Crystal; Symmetry; Theory; Remark; Bulk modulus [GPa]
orthorhombic Sn3Mo2Ge; No. 42; PET-OMat-S (machine-learned potential); -; 119
Ag4Br2I3Cl3; Cm; rVV10; -; 22
orthorhombic SnPb4Te5; No. 71; PET-OMat-S (machine-learned potential); -; 37
monoclinic SnAl4O8; No. 12; PBEsol; -; 168
tetragonal Rh3Sb; No. 139; PET-OMat-S (machine-learned potential); -; 196
orthorhombic AlGaNSb; No. 31; r2SCAN; doubtful: it relaxed to a cell whose proportions differ from the given one's by over 8%; 38
tetragonal GaAuMg2Se4; No. 121; PET-OMat-S+D3(BJ) (machine-learned potential); -; 56
monoclinic In2HgTe3Se; No. 8; HSE12; -; 29
orthorhombic ZnLaSi; No. 74; MACE-MPA-0 (machine-learned potential); -; 68
Rb4Pt2S2TeSe; Cm; r2SCAN; -; 32
tetragonal Zn2GeTe4; No. 82; SevenNet-l3i5 (machine-learned potential); -; 33
SnHfO3; P21/m; PBEsol; -; 91
hexagonal CaLiAs; No. 187; PET-MAD-S 1.6 (machine-learned potential); -; 45
monoclinic In4Ag3CdSr4; No. 6; PBEsol; -; 45
orthorhombic Ba4AsCl5; No. 71; PET-OMat-S (machine-learned potential); -; 23
trigonal TiSi3C4; No. 156; GFN1-xTB (tight binding); -; 189
HfPt2; Cmcm; PBEsol; -; 211
cubic Ru7Ti; No. 225; PBEsol; -; 309
trigonal Co4Mn3Ge2; No. 164; PET-OMat-S (machine-learned potential); -; 162
tetragonal Au3Mg2Ca; No. 123; PET-OMat-S (machine-learned potential); -; 65
rhombohedral Ca3Sb2S4Te2; No. 166; HSE06+D3(BJ); -; 52
GaAl2PAs2; I-4m2; GFN1-xTB (tight binding); -; 65
tetragonal Sn4Te5; No. 87; MACE-MPA-0 (machine-learned potential); -; 27
orthorhombic PbSiGe2; No. 25; GAM; -; 44
tetragonal CuNa2CsO2; No. 139; PET-MAD-S 1.6+D3(BJ) (machine-learned potential); -; 42
trigonal InNi2AgSb; No. 156; PET-OMat-S (machine-learned potential); -; 102
cubic In4Rh3Ir; No. 229; PET-OMAD-S (machine-learned potential); -; 164
InGa6P4Sb3; Cm; MACE-MPA-0 (machine-learned potential); -; 57
cubic LiNaTe; No. 216; SevenNet-0 (machine-learned potential); -; 19
orthorhombic ZnMgY2Cs2Se6; No. 38; PBEsol; -; 25
tetragonal AlZr6Ag; No. 123; HSE06; -; 101
rhombohedral AlIn2Y2N5; No. 166; PBEsol; -; 183